DFT results

crystal & space group & system & method & remark & result \\
\hline
Ta$_{2}$CrC$_{2}$ & R$\bar{3}$m, No. 166 & non-spin-polarized & PBEsol & - & unit-cell edge length a 3.079 angstrom; length of lattice vector c 21.00 angstrom; ρ 12.65 g/cm³; ⟨d$_{NN}$⟩ 2.108 angstrom \\
ScAlO$_{3}$ & R32, No. 155 & - & MACE-MPA-0+D3(BJ) (machine-learned potential) & without LO-TO splitting & highest phonon wavenumber at q = 0 (without LO–TO splitting) 673 1/cm \\
MoGeSi & P4/mmm, No. 123 & under biaxial strain of -0.75% in the (001) plane & PBE & - & mean atomic volume 14.3 Å^3/atom \\
BaCaHf$_{2}$O$_{6}$ & P4/mmm, No. 123 & - & vdW-DF-cx & doubtful & harmonic mean of the directional hole effective masses 1.250 m₀ \\
W$_{4}$SSe$_{7}$ & Pm, No. 6 & under biaxial strain of -1% in the (001) plane & GFN1-xTB (tight binding) & - & harmonic mean of the directional hole effective masses 0.901 m₀; strain energy 2.427 meV atom⁻¹; average of the two in-plane principal stresses (tension taken as positive) -2.136 GPa \\
HfNiSi & F-43m & +1.5% biaxial strain in the (001) plane & PBE & - & harmonic mean of the directional hole effective masses 0.562 m₀; strain energy 6.047 meV atom⁻¹; average of the two in-plane principal stresses (tension taken as positive) 4.120 GPa \\
RuCo$_{2}$NiSi$_{8}$ & P2/m, No. 10 & under biaxial strain of +1% in the (001) plane & PET-OMat-S (machine-learned potential) & - & strain energy 2.044 meV atom⁻¹; average of the two in-plane principal stresses (tension taken as positive) 2.470 GPa \\
Li2Au2Sn2Sb3As & Fmm2 & - & SevenNet-l3i5 (machine-learned potential) & - & G$_{H}$ 3.81 GPa; E$_{Hill}$ 11.11 GPa \\
NaCl-type HoAs & - & - & PBE & not the ground state & magnetic moment per atom 1.92 μ_B/atom \\
YSc2InN4 & I-4m2 & - & PBEsol & - & theoretical lowest direct band-gap energy E$_{dir}$ 0.667 eV \\
VSi$_{2}$C$_{2}$Sn & P3m1, No. 156 & - & MACE-MPA-0 (machine-learned potential) & - & E$_{f}$ 0.43 eV/atom \\
CdBi$_{2}$Se$_{4}$ & - & 2D form, fixed PbBi$_{2}$Se$_{4}$ cell & PBE+SOC & - & theoretical lowest direct band-gap energy E$_{dir}$ 0.977 eV \\
ScCu$_{2}$InO$_{4}$ & P$\bar{3}$m1, No. 164 & - & GW (G0W0 from PBE) & - & theoretical E$_{gap}$ 1.61 eV \\
BiNbC2 & P63mc & - & rev-vdW-DF2 & - & density of states within about 0.2 eV of the Fermi energy 0.182 states/eV per atom \\
HfTiN2 & C2 & +1.2% biaxial strain in the (001) plane & PBEsol & - & unit-cell edge length a 5.421 angstrom; unit-cell edge length b 9.389 angstrom; length of lattice vector c 5.313 angstrom; ρ 9.962 g/cm³; ⟨d$_{NN}$⟩ 2.160 angstrom; min. Hf–1NN distance 2.183 angstrom \\
Hf$_{3}$S$_{4}$Se$_{2}$ & - & 2D form, in-plane uniaxial ε = +0.5%, ⊥ shortest lattice translation & PBE & - & unit-cell edge length a 3.683 angstrom; unit-cell edge length b 19.21 angstrom; ⟨d$_{NN}$⟩ 2.575 angstrom; thickness t measured between outermost atomic centres 3.288 angstrom; min. Hf–1NN distance 2.537 angstrom; longest Hf–neighbour distance in the first coordination sphere 2.694 angstrom \\